First-principles data

Calculations on CuIr₃ in R3̄m, No. 166 with r2SCAN yield a θ_D from the mean sound velocity of 404.3 K.